Simulation summary

Ga4AsN3 (P-43m) by vdW-DF-cx -> K_0 119 GPa
yttrium gallium aluminum nitride (YGaAl2N4) (P-42m, #111), [110]–[001] shear strain: +5.4% by GGA-PBE -> theoretical minimum direct band gap 2.442 eV
W4S5Se3 (P3m1), -2% biaxial strain in the (0001) plane by GFN1-xTB (tight binding) -> conduction-band effective mass 0.70 mₑ
Ru3Co intermetallic (Pmm2, #25) by vdW-DF2 -> average DOS within approximately ±0.2 eV of the Fermi level 1.190 states/eV per atom, degree of spin polarisation around E_F -1.23 %, maximum atom-resolved spin moment 0.975 Bohr magnetons
LiZnF3 (Cmcm) by GGA-PBE (remark: doubtful) -> hole effective mass m_h* harmonically averaged over directions 2.323 mₑ
RuRh2Ni3Al6 intermetallic (Pmm2, #25) by SevenNet-0 (machine-learned potential) -> lowest optical phonon frequency at Γ (imaginary shown as negative) 90.86 1/cm
titanium molybdenum selenide (TiMoSe4) (P-6m2, #187), under uniaxial strain of +1% in the [0001] direction by PBE+rVV10L (remark: doubtful) -> average DOS within approximately ±0.2 eV of the Fermi level 0.233 states/eV per atom
In2GaAlS6 (P-6m2) by MACE-MPA-0 (machine-learned potential) -> Hill shear modulus 30.60 GPa, modulus of elasticity (Hill average) 81.64 GPa, elastic stiffness coefficient c11 119.6 GPa, elastic stiffness coefficient c12 80.50 GPa, elastic stiffness coefficient c13 47.06 GPa, elastic stiffness coefficient c33 149.8 GPa
hcp Hf (P6_3/mmc, #194) by PBE+SOC -> average DOS within approximately ±0.2 eV of the Fermi level 0.801 states/eV per atom
GaSbSe3, sheet, +3% biaxial strain in its plane by GGA-PBE -> theoretical band-gap energy 0.0 eV
Si3Ge2Sn (Imm2, #44) by PET-OMAD-S (machine-learned potential) -> Hill shear modulus 36.09 GPa, modulus of elasticity (Hill average) 92.32 GPa, Hill-averaged Poisson ratio 0.279, empirical Vickers hardness estimate 5.450 GPa, polycrystalline longitudinal sound velocity 5.298 km/s, transverse wave speed c_T in a polycrystalline solid 2.934 km/s
LaHf2TaO8 (I-4) by GGA-PBEsol -> hole effective mass m_h* harmonically averaged over directions 2.192 mₑ
rubidium lutetium tin oxide (RbLuSn2O6) (Amm2, #38), P = 1.5 GPa by GGA-PBEsol -> theoretical band-gap energy 1.4 eV
In2TeSe (R3m, #160) by r²SCAN+D3(BJ) -> conduction-band effective mass 0.10 mₑ
yttrium titanium oxide (YTiO3) (P6_3/mmc, #194) by PBEsol+U -> net magnetic moment μ 0.0 Bohr magnetons per atom [measured: YTiO3 (phase not stated): saturation moment per atom = 0.168 μB (single crystal, 4.2 K)]
cesium lithium tantalum oxide (CsLiTa2O6) (R3m, #160) by GGA-PBEsol -> E_f -2.6 eV/atom